Computed values

Calculations on MoO* dissociation into Mo* and O* on the Si-terminated (10-11) surface of hexagonal MoSi2 with harmonic transition-state theory on optB88-vdW//rev-vdW-DF2 (remark: the same calculation in rev-vdW-DF2 missed its lab check on barriers; the saddle has no imaginary mode on a rigid slab; the barrier may be far too high, as the path may not begin at the reactant's lowest pose) yield a log10 of the forward rate coefficient in s⁻¹ at 200 °C of 2.9, a log10 of the forward rate coefficient in s⁻¹ at 300 °C of 4.6, a log10 of the forward rate coefficient in s⁻¹ at 400 °C of 5.8 and a log₁₀(k_−1/s⁻¹), reverse step, per site with θ = 1 for each reacting adsorbate, T = 300 °C of 8.6.
Calculations on the reaction CO* → C* + O* on Mo(110) precovered with 7.1 CO per nm² (1.12 nm² cell) with harmonic transition-state theory on optB88-vdW//rev-vdW-DF2 (remark: the same calculation in rev-vdW-DF2 missed its lab check on clean surfaces' barriers; the barrier may be too high, as the path starts above the reactants' lowest state) yield a log10 of the forward rate coefficient in s⁻¹ at 200 °C of -0.7, a log10 of the forward rate coefficient in s⁻¹ at 300 °C of 1.5 and a log10 of the forward rate coefficient in s⁻¹ at 400 °C of 3.1.
Calculations on the reaction RuCl2(CO)3* + B* → RuCl(CO)3* + BCl* on Ru(0001) with harmonic transition-state theory on rev-vdW-DF2 (remark: this method missed its lab check on barriers) yield a log10 of the forward rate constant in site⁻¹ s⁻¹ at 200 °C and unit coverages of 4.7, a log10 of the forward rate constant in site⁻¹ s⁻¹ at 300 °C and unit coverages of 6.0, a log10 of the forward rate constant in site⁻¹ s⁻¹ at 400 °C and unit coverages of 6.8 and a log₁₀(k_−1/s⁻¹), reverse step, per site with θ = 1 for each reacting adsorbate, T = 300 °C of 1.9.
Calculations on the reaction cyclo[CCHCH(O)CHCH]* → CHCH(O)CHCHC* on W(110) with harmonic transition-state theory on rev-vdW-DF2 (remark: this method missed its lab check on barriers) yield a log10 of the forward rate coefficient in s⁻¹ at 200 °C of 8.5, a log10 of the forward rate coefficient in s⁻¹ at 300 °C of 9.2, a log10 of the forward rate coefficient in s⁻¹ at 400 °C of 9.8 and a decadic logarithm of the backward rate coefficient in s⁻¹ at 300 °C of 3.8.
Calculations on SiBr2I* → SiBrI* + Br* on the Si-terminated TaSi2(10-12) surface with harmonic transition-state theory on r2SCAN+rVV10//rev-vdW-DF2 (remark: the same calculation in rev-vdW-DF2 missed its lab check on barriers) yield a log10 of the forward rate coefficient in s⁻¹ at 200 °C of 9.9, a log10 of the forward rate coefficient in s⁻¹ at 300 °C of 10.4, a log10 of the forward rate coefficient in s⁻¹ at 400 °C of 10.8 and a log₁₀(k_−1/s⁻¹), reverse step, per site with θ = 1 for each reacting adsorbate, T = 300 °C of 7.1.
With harmonic transition-state theory on rev-vdW-DF2, we obtain for the reaction CH3CH2OH* + F* → CH3CH2O* + HF* on Rh(111) (remark: this method missed its lab check on barriers; a lower minimum lies just before the saddle) a log10 of the forward rate constant in site⁻¹ s⁻¹ at 200 °C and unit coverages of 13.0, a log10 of the forward rate constant in site⁻¹ s⁻¹ at 300 °C and unit coverages of 13.1 and a log10 of the forward rate constant in site⁻¹ s⁻¹ at 400 °C and unit coverages of 13.1.
Calculations on decomposition of adsorbed Ni(CO)3 to adsorbed Ni(CO)2 and adsorbed CO on Al/Ni-terminated NiAl(110) with harmonic transition-state theory on rev-vdW-DF2 (remark: this method missed its lab check on barriers) yield a log10 of the forward rate coefficient in s⁻¹ at 200 °C of 9.8, a log10 of the forward rate coefficient in s⁻¹ at 300 °C of 10.3, a log10 of the forward rate coefficient in s⁻¹ at 400 °C of 10.7 and a log₁₀(k_−1/s⁻¹), reverse step, per site with θ = 1 for each reacting adsorbate, T = 300 °C of 9.5.
With harmonic transition-state theory on RPBE//rev-vdW-DF2, we obtain for SiH3CH3(a) → SiH2CH3(a) + H(a) on the Si-terminated (111) face of TiSi2, Strukturbericht C54 (remark: only an estimate, as no saddle converged; the reactant is unbound in this method, so this means little) a log10 of the forward rate coefficient in s⁻¹ at 200 °C of 11.2, a log10 of the forward rate coefficient in s⁻¹ at 300 °C of 11.3 and a log10 of the forward rate coefficient in s⁻¹ at 400 °C of 11.3.